ZrGa (Cmcm)
functional: r2SCAN meta-GGA
Ga–Ga nearest-neighbor distance: 2.53 angstrom
Zr–Ga nearest-neighbor distance: 2.82 angstrom

Co₃U₂Ge (No. 194)
functional: r2SCAN meta-GGA
Co–Ge nearest-neighbor distance: 2.42 angstrom
U–U nearest-neighbor distance: 2.61 angstrom

YLaS₂ (No. 166)
functional: r2SCAN meta-GGA
Y–S nearest-neighbor distance: 2.77 angstrom
La–S nearest-neighbor distance: 2.94 angstrom

GaMnCa₂S₅ (No. 36)
functional: r2SCAN meta-GGA
Ga–S nearest-neighbor distance: 2.22 angstrom
Mn–S nearest-neighbor distance: 2.43 angstrom
Ca–S nearest-neighbor distance: 2.74 angstrom

HfFr₂S₃ (No. 63)
functional: r2SCAN+rVV10
Hf–S nearest-neighbor distance: 2.35 angstrom
Fr–S nearest-neighbor distance: 3.56 angstrom

AlZn₃Ba₃ (No. 63)
functional: r2SCAN meta-GGA
Zn–Al nearest-neighbor distance: 2.66 angstrom
Zn–Zn nearest-neighbor distance: 2.72 angstrom
Ba–Zn nearest-neighbor distance: 3.34 angstrom

Mo₂YTlO₈ (No. 164)
functional: r2SCAN meta-GGA
Mo–O nearest-neighbor distance: 1.72 angstrom
Y–O nearest-neighbor distance: 2.24 angstrom
Tl–O nearest-neighbor distance: 2.97 angstrom

FrY2F7 (Cmmm)
functional: r2SCAN meta-GGA
Y–F nearest-neighbor distance: 2.20 angstrom
Fr–F nearest-neighbor distance: 3.11 angstrom

PtCu₂Si (No. 71)
functional: r2SCAN meta-GGA
Cu–Cu nearest-neighbor distance: 2.52 angstrom
Pt–Si nearest-neighbor distance: 2.52 angstrom

Pt7SnP2 (I4/mmm)
functional: r2SCAN meta-GGA
Pt–P nearest-neighbor distance: 2.42 angstrom
Pt–Sn nearest-neighbor distance: 2.78 angstrom

MoAlBa₂O₆ (No. 139)
functional: r2SCAN+U
Mo–O nearest-neighbor distance: 1.92 angstrom
Al–O nearest-neighbor distance: 1.95 angstrom
Ba–O nearest-neighbor distance: 2.80 angstrom

K₂MoO₃(C₂O₄)·H₂O (No. 14)
functional: r2SCAN+U+rVV10
H–O nearest-neighbor distance: 0.97 angstrom
C–O nearest-neighbor distance: 1.23 angstrom
Mo–O nearest-neighbor distance: 1.73 angstrom
K–O nearest-neighbor distance: 2.72 angstrom